Calculated properties

We ran HSE06 on r2SCAN geometries on an O atom (neighbours Ga at 1.80 Å (which has 3 O), Zn at 1.89 Å (4 O), In at 2.05 Å (6 O); 2.61 Å from the defect) at an O vacancy (charge +1; the missing O was bonded to 2 In and 1 Ga; nearest metals Ga at 1.8 Å, In at 2.0 Å, In at 2.5 Å, Ga at 3.5 Å and In at 3.5 Å) in a-InGaZnO4 obtained at a quenching rate of 270 K ps⁻¹ (remark: a learned potential made the glass; this form is never the stable one in HSE06) and found that its spin-up minus spin-down s-electron count in the atomic PAW sphere is 0.007 electrons and its p component of the local spin magnetization in the PAW sphere is 0.062 electrons.